Simulation summary

Mn5Ni3Zr4 (Amm2) by r2SCAN => magnetic moment 0.62 μB per atom
Br6Se2Zr3 (P-3m1) by r2SCAN+rVV10 => magnetic moment 0.00 μB per atom
CsFeO2 (Ima2) by r2SCAN+rVV10 => magnetic moment 0.00 μB per atom
copper(II) metasilicate (CuSiO3) (Pmma) by vdW-DF3-opt2 => magnetic moment 0.00 μB per atom
potassium hexaiodotellurate(IV) (K2TeI6) (Fm-3m) by r2SCAN+rVV10 => magnetic moment 0.00 μB per atom
AsNiZr (Pnma) by r2SCAN => magnetic moment 0.00 μB per atom
CoFeVO5 (Pnma) by r2SCAN+U => magnetic moment 0.00 μB per atom
Ag2NaSb (I-42d) by r2SCAN+rVV10 => magnetic moment 0.00 μB per atom
Li3PS4 (P-43m) by r2SCAN => magnetic moment 0.00 μB per atom
BPt3Rh6 (P-31m) by r2SCAN => magnetic moment 0.28 μB per atom
BaMnN3 (Pbcm) by r2SCAN => magnetic moment 0.00 μB per atom
vacancy-ordered double perovskite Rb2MnCl6 (Fm-3m) by PBE => magnetic moment 0.00 μB per atom